compound, symmetry, case, experimental value, method, remark, result
rhombohedral Bi3Se4, No. 166, (0001) surface, -, r2SCAN+rVV10, -, surface energy 0.2 J/m²
rutile TiO2, P42/mnm, -, -, HSE06 hybrid DFT, -, net magnetic moment 0.0 μB per atom
orthorhombic Ba2Bi3, No. 71, -, -, DFT (PBEsol), -, shear modulus 17 GPa; Young's modulus 45 GPa
orthorhombic Ti2Nb3B6, No. 65, -, -, r2SCAN meta-GGA, -, "resistivity at 300 K of a square wire 8 nm wide in r2SCAN, with any correction for spin-orbit coupling 25.1 μΩ cm; Drude lifetime of the electrons at 300 K in r2SCAN, with any correction for spin-orbit coupling 31.1 fs; phonon-limited resistivity at 77 K by Ziman's formula in r2SCAN, with any correction for spin-orbit coupling 0.60 μΩ cm; plasma energy in r2SCAN, with any correction for spin-orbit coupling 3.64 eV; rise of the phonon-limited resistivity with temperature at 300 K in r2SCAN, with any correction for spin-orbit coupling 0.489 % per K; ratio of the highest to the lowest resistivity by direction in r2SCAN, with any correction for spin-orbit coupling 2.17"
Mg3V2O8, Cmce, -, "optical gap 3.85 eV (fundamental absorption boundary, optical absorption)", HSE06 hybrid DFT, -, calculated band gap 5.0 eV
orthorhombic Na2SiOS2, No. 36, (310) surface, -, r2SCAN+rVV10, -, surface energy 0.3 J/m²
monoclinic Rh2IrTe6, No. 12, -, -, optB86b-vdW, -, net magnetic moment 0.0 μB per atom
monoclinic Sr3Ga2As4, No. 15, -, -, r2SCAN with spin-orbit coupling, -, inversion energy by r2SCAN (negative if inverted) 1.25 eV
monoclinic RbCO2N4, No. 15, -, -, HSE06 hybrid DFT, -, calculated band gap 2.7 eV
tetragonal Ti3In, No. 139, no spin, -, r2SCAN meta-GGA, -, density 5.96 g/cm³; cohesive energy 4.29 eV/atom; states at Fermi level 0.73 per eV per atom
Zn2GeSiN4, P21, -, -, HSE06 hybrid DFT, -, calculated band gap 4.2 eV
orthorhombic copper zinc silicon sulfide (Cu2ZnSiS4), No. 31, (110) surface, -, r2SCAN meta-GGA, -, surface energy 0.3 J/m²
orthorhombic Mg2GeSe4, No. 62, -, -, r2SCAN+rVV10, -, net magnetic moment 0.0 μB per atom
KSn4Te5, C2/m, (101) surface, -, r2SCAN+rVV10, -, surface energy 0.3 J/m²
monoclinic chromium(II) phosphate (Cr3(PO4)2), No. 14, -, -, r2SCAN+U, -, bulk modulus 104 GPa
LiNbO3-type zinc metatitanate, No. 161, -, ZnTiO3 (R-3): formation enthalpy -309.1 kcal/mol (298 K), r2SCAN meta-GGA, -, formation energy -2.6 eV per atom
triclinic RbMnO2, No. 2, -, -, r2SCAN meta-GGA, -, volume 17 Å³ per atom
hexagonal LuPtAl, No. 189, -, -, isotropic Eliashberg theory in r2SCAN, -, superconducting temperature by isotropic Eliashberg theory 0.2 K
cubic Ca3ErPd4, No. 229, -, -, r2SCAN meta-GGA, -, shear modulus 30 GPa; Young's modulus 79 GPa
orthorhombic PrIrSb, No. 62, -, -, "r2SCAN, for the best-conducting or the mean polarisation", above a zero of ε1 at 1.52 eV that is too damped to count, energy of the lowest plasmon for the best-conducting or the mean polarisation 15.56 eV
Cd5Se4S, I-4, temperature: 300, -, r2SCAN meta-GGA, -, lattice thermal conductivity along c at 300 K by the Boltzmann equation in r2SCAN 6.29 W/(m K)
hexagonal Ta5Ge3B, No. 193, -, -, r2SCAN+rVV10, -, volume 15 Å³ per atom
triclinic Al4SiO8, No. 2, -, -, r2SCAN+rVV10, -, volume 11 Å³ per atom
rhombohedral Mg4ZnTe5, No. 160, -, -, r2SCAN+rVV10, -, density 4.11 g/cm³; energy above competing phases 13 meV/atom; cohesive energy 3.06 eV/atom